Calculated properties

crystal  symmetry  method  remark  result  lab value
PtI3  C2/c  optB88-vdW//rev-vdW-DF2  not checked against measurements  formation enthalpy (from solid Pt and I₂ gas) -0.49 eV/atom  -
monoclinic HfBr₄ (hafnium(IV) bromide)  C2/c  r²SCAN+rVV10//rev-vdW-DF2  not checked against measurements; has imaginary modes  formation enthalpy (from solid Hf and Br₂ gas) -1.82 eV/atom  -
tetragonal Hf₂Si (dihafnium silicide)  I4/mcm  r²SCAN+rVV10//rev-vdW-DF2  -  formation enthalpy -0.81 eV/atom  formation enthalpy -190 kJ/mol (298 K)
rhombohedral CoF₃ (cobaltic fluoride)  R3̄c  optB88-vdW//rev-vdW-DF2  not checked against measurements; open d shells are described poorly without a U  formation enthalpy -1.95 eV/atom  CoF3 (trigonal, R-3c): formation enthalpy -779 kJ/mol